| formula | symmetry | system | method | remark | result |
|---|---|---|---|---|---|
| S | P21/c | +1% biaxial strain in the (010) plane | PET-OMAD-S+D3(BJ) (machine-learned potential) | doubtful: it relaxed to a cell whose proportions differ from the given one's by over 8% | E_strain 0.345 meV per atom; mean in-plane stress (negative in compression) 0.270 GPa |
| W2SO5 | P4mm | +1.2% shear strain between [001] and [110] | PBEsol | doubtful: it relaxed to a cell whose proportions differ from the given one's by over 8% | E_strain 0.062 meV per atom; shearing stress (τ) 0.097 GPa |
| Sr2HgAsSb | Cmc2_1 | +1% biaxial strain in the (001) plane, other dimensions held | PBEsol | - | E_strain 1.675 meV per atom; mean in-plane stress (negative in compression) 1.010 GPa |
| ordered Si0.5Ge0.5S2 | I-4 | -3% biaxial strain in the (100) plane | PBEsol | - | E_strain 10.24 meV per atom; mean in-plane stress (negative in compression) -2.300 GPa |